La3Sc (100) surface (Imm2), t_film = 3.6 Å / r2SCAN+D3(BJ)-ATM / electronic DOS in a window of about ±0.2 eV centered on the Fermi energy 2.423 states/eV per atom
Fe3Rh3SiGe2 (P-6) / PBEsol (remark: doubtful: the cell and its end members may not have kept one structure) / E_mix (ref. FeRhGe and FeRhSi, both P-62m) 6.049 meV/atom
In4Al2As3Sb3 (P1), neutral Sb on the Al site (Sb_Al) (next to 3 As and 1 Sb), cell size N_atoms = 24 / PBE / calculated occupied-unoccupied gap 0.000 eV
quartz-type germanium dioxide (0001) surface, t_film = 9.5 Å / PBEsol / electron affinity 4.90 eV
IrNiSi2 (Pmn21), (100) surface, 7.0 Å film / PBE / work function 4.85 eV
orthorhombic germanium monosulfide (Pnma), substitutional I impurity at the S site (I_S), 1 out of 16 / r2SCAN+rVV10 / energy of substitution 1.52 eV
In3P2As (Imm2) / RPBE / compression modulus 49 GPa
Hf3ZrNb2N6 (P3m1), O substituting for N (site 2 of 6), 1 in 18 / PBE / electronic DOS in a window of about ±0.4 eV centered on the Fermi energy 0.349 states/eV per atom
Nb2RhGa (Pmmm), (110) surface, 9.3 Å film / MACE-MPA-0 (machine-learned potential) / surface formation energy 1.77 J/m^2
spinel cadmium indate, neutral H interstitial defect (H_i), cell size N_atoms = 28 / PBE / maximum change in position of a host atom 0.428 angstrom
ordered In0.8Ga0.2As0.4Sb0.6 (Cm), neutral In vacancy (V_In) (next to 1 As and 3 Sb), 30-atom cell, μi = μi(pure element) / PET-OMat-S (machine-learned potential) / E_f 2.00 eV
ordered CrSe0.5Te0.5 (P4mm), 2D slab, 3 layers thick / rev-vdW-DF2 / average nearest-neighbor distance 2.473 angstrom / out-of-plane distance between the outermost atoms 16.40 angstrom / average interlayer spacing 6.418 angstrom
KLuS2 (potassium lutetium sulfide) (R-3m), neutral S self-interstitial (S_i), 28-atom cell, μi = μi(pure element) / r2SCAN (remark: doubtful: it includes the strain energy of another functional's geometry) / E_f 1.58 eV
GaInAsSb (R3m), (11-20) surface, 6.5 Å film / PBE / calculated Eg (direct) 0.514 eV
3R-tantalum disulfide (R3m) / LDA / electronic DOS in a window of about ±0.2 eV centered on the Fermi energy 0.743 states/eV per atom / average vF 2.781 10⁵ m/s
ordered Ta1.5Nb1.5C2P (R32) / PBE / ρ_calc 8.414 g/cm3 / average nearest-neighbor distance 2.207 angstrom / cell length a 6.787 angstrom / c-axis lattice parameter 13.83 angstrom / mean C–neighbor distance (5 nearest neighbors) 2.244 angstrom / mean P–neighbor distance (5 nearest neighbors) 2.358 angstrom